DFT results

Formula, Space group, System, observed, Method, Remark, Result
BaPb3Se4, Cmmm, -, -, PET-MAD-S 1.6 (machine-learned potential), -, formation energy from the elements -1.11 eV atom⁻¹
Ge3Si5, R3m, +0.8% uniaxial strain along [0001], -, PET-OMAD-S (machine-learned potential), -, min. optical phonon freq. at Γ (imag. as negative) 55.45 cm⁻¹
Sb₂SO₆, "C2/c, monoclinic", -, -, r²SCAN, -, mean atomic volume 14.3 Å³ per atom
ordered Mg₀.₅Cd₀.₅O, "Pmmn, orthorhombic", -, -, r²SCAN, -, calculated energy band gap 1.65 eV
Al4PAsSb2, Pmm2, -, -, HSE, -, min. optical phonon freq. at Γ (imag. as negative) 62.72 cm⁻¹
Hg₂Zn₃SSe₄, "R3m, rhombohedral", -, -, Stillinger-Weber (force field), without LO-TO splitting, highest phonon wavenumber at q = 0 (without LO–TO splitting) 408 cm⁻¹
Ta₂W₃Mo₂, "R3̄m, rhombohedral", -, -, optB88-vdW, doubtful: it includes the strain energy of another functional's geometry, formation energy from the elements -0.13 eV atom⁻¹
GaAlO₃, "R3̄, rhombohedral", -, -, GGA-PBEsol, -, G_Hill 117.2 GPa; VRH-averaged elastic modulus E 300.7 GPa; elastic stiffness constant C11 422.4 GPa; elastic stiffness constant C12 166.4 GPa; elastic stiffness constant C13 125.4 GPa
AgGaSiSe₄, "I4̄, tetragonal", -, -, WC, -, mean atomic volume 24.5 Å³ per atom
Na₂TaBiO₆, "R3, rhombohedral", "biaxial ε∥ = -1.6%, (0001) plane", -, r²SCAN, -, (0001) out-of-plane strain 1.540 %
BaSr₂NiO₄, "C2/c, monoclinic", P = 2.5 GPa, -, r²SCAN, -, magnetic moment per atom 0.25 μB/atom
double perovskite NaLa₂TaO₆, -, -2.4% biaxial (010) strain at constant perpendicular cell length, -, HSE12s+SOC, -, calculated energy band gap 5.97 eV
CaYSbS, "R3m, rhombohedral", -, -, rSCAN, -, calculated energy band gap 0.00 eV
Mg₂HgBe₂S₅, "I4̄m2, tetragonal", P = 1.5 GPa, -, HSEsol, -, calculated energy band gap 3.07 eV
SrNiPtZn₂, "Cmcm, orthorhombic", -, -, vdW-DF3-opt1, -, mean atomic volume 18.1 Å³ per atom
corundum-type Ti₂O₃, -, -, "a = 5.16, c = 13.57 Å, density 4.49 g/cm³ (corundum)", r²SCAN, -, a-axis lattice constant 5.095 Å; cell length c 13.77 Å; mass density 4.628 g cm⁻³; ⟨dNN⟩ 2.013 Å
TiRu2P2, I4/mmm, on the lattice of ScRu2P2, -, r²SCAN, -, density of states within about 0.2 eV of the Fermi energy 0.540 states/eV per atom; direction-averaged ωp 4.183 eV; in-plane Drude plasma frequency 3.692 eV; Drude plasma frequency for light polarized along c 5.023 eV; directionally averaged resistivity–mean free path product 12.90 10⁻¹⁶ Ω m²; ρλ perpendicular to the c-axis 15.44 10⁻¹⁶ Ω m²
W2Mo2S7Se, P3m1, +1.5% biaxial strain in the (0001) plane, -, r2SCAN+D3(BJ), -, a-axis lattice constant 3.231 Å; cell length c 24.80 Å; mass density 6.393 g cm⁻³; ⟨dNN⟩ 2.424 Å; shortest center-to-vertex distance in the Mo coordination polyhedron 2.407 Å; largest Mo–ligand distance in the first coordination shell 2.518 Å
LaYSn2, P4/mmm, -, -, HSE, -, calculated energy band gap 0.00 eV
RaS₂, "C2/c, monoclinic", "biaxial ε∥ = +1.6%, (001) plane", -, r²SCAN, -, E(ε) − E(0) 2.355 meV atom⁻¹; direction-averaged in-plane stress σip (positive for tension) 0.718 GPa
ordered HgSe₀.₅Te₀.₅, "P3m1, trigonal", +2.25% axial strain in the [11̄00] direction, -, rev-vdW-DF2, -, mean atomic volume 33.8 Å³ per atom
Zr₄AuCu, "I422, tetragonal", -, -, MS-PBEl, -, formation energy from the elements -0.32 eV atom⁻¹
Ti₃GeN₄O₂, "P1, triclinic", -, -, GGA-PBEsol, -, formation energy from the elements -1.53 eV atom⁻¹
Ru4Cu3NiP4, P-43m, on the lattice of Ru4NiPd3P4, -, HSE, -, min. optical phonon freq. at Γ (imag. as negative) 75.27 cm⁻¹